Simulation summary

formula & space group & case & functional & remark & result \\
\hline
A15 Ta$_3$Sn & - & -1.5% axial strain in the [111] direction & PBEsol & doubtful: a reported test of magnetic order or of stability may not show what is said of it & strain-induced change in total energy -1.387 meV per atom; σ (uniaxial, tension positive) 0.251 GPa \\
NbRu2Al & Fm-3m & -1.6% uniaxial strain along [001] & SevenNet-0 (machine-learned potential) & - & strain-induced change in total energy 1.720 meV per atom; σ (uniaxial, tension positive) -2.328 GPa \\
Be1 Cd2 Te3 & P3m1 & -1.2% (0001) biaxial strain & PBEsol+D3(BJ) & - & strain-induced change in total energy 2.250 meV per atom; direction-averaged in-plane stress σ$_{ip}$ (positive for tension) -0.980 GPa \\
tetragonal HfO$_2$ & - & -2.4% (100) biaxial strain & rev-vdW-DF2 & - & strain-induced change in total energy 13.95 meV per atom; direction-averaged in-plane stress σ$_{ip}$ (positive for tension) -8.331 GPa \\
rock-salt BaO & Fm-3m & -2.4% (001) biaxial strain & SevenNet-l3i5 (machine-learned potential) & - & strain-induced change in total energy 11.21 meV per atom; direction-averaged in-plane stress σ$_{ip}$ (positive for tension) -3.588 GPa \\
MnFe2 & Cmcm & +2.4% biaxial strain in the (100) plane & PET-OMat-S (machine-learned potential) & - & strain-induced change in total energy 10.79 meV per atom; direction-averaged in-plane stress σ$_{ip}$ (positive for tension) 5.224 GPa \\
Hf3 N4 & C2/m & -1.5% (001) biaxial strain & PBEsol & - & strain-induced change in total energy 7.676 meV per atom; direction-averaged in-plane stress σ$_{ip}$ (positive for tension) -6.452 GPa \\
Cd1 F6 Na1 Rb1 & P312 & [11-20]–[0001] shear strain: +1.5% & CHGNet 0.3.0 (machine-learned potential) & - & strain-induced change in total energy 0.090 meV per atom; σ$_{shear}$ 0.112 GPa \\
F1 I2 K1 Sn1 & P2$_1$/m & -3% (001) biaxial strain & LDA & - & strain-induced change in total energy 6.179 meV per atom; direction-averaged in-plane stress σ$_{ip}$ (positive for tension) -1.201 GPa \\
B1 Mg3 N3 & P6$_3$/mmc & -1.5% (0001) biaxial strain & r2SCAN & - & strain-induced change in total energy 4.098 meV per atom; direction-averaged in-plane stress σ$_{ip}$ (positive for tension) -3.644 GPa \\
Hf1 S3 Se5 Sn3 & P3m1 & +0.5% axial strain in the [11-20] direction & rVV10 & - & strain-induced change in total energy 0.184 meV per atom; σ (uniaxial, tension positive) 0.460 GPa \\
LaYTl2S4 & P2/m & +2.4% biaxial strain in the (001) plane & PBEsol & - & strain-induced change in total energy 7.737 meV per atom; direction-averaged in-plane stress σ$_{ip}$ (positive for tension) 1.905 GPa \\
La1 O8 Ta2 Y1 & P2 & -2.4% (001) biaxial strain & r2SCAN & - & strain-induced change in total energy 12.12 meV per atom; direction-averaged in-plane stress σ$_{ip}$ (positive for tension) -6.447 GPa \\
CaWO4 & I41/a & +1.5% biaxial strain in the (001) plane, other dimensions held & LDA & - & strain-induced change in total energy 3.541 meV per atom; direction-averaged in-plane stress σ$_{ip}$ (positive for tension) 3.407 GPa \\
Ba3 Lu4 O9 & R3 & [1-100]–[0001] shear strain: +1.5% & CHGNet 0.3.0+D3(BJ) (machine-learned potential) & - & strain-induced change in total energy 0.443 meV per atom; σ$_{shear}$ 0.583 GPa \\
cubic MnZrF$_6$ & - & +1% (001) biaxial strain & PET-OMat-S (machine-learned potential) & - & strain-induced change in total energy 1.877 meV per atom; direction-averaged in-plane stress σ$_{ip}$ (positive for tension) 1.613 GPa \\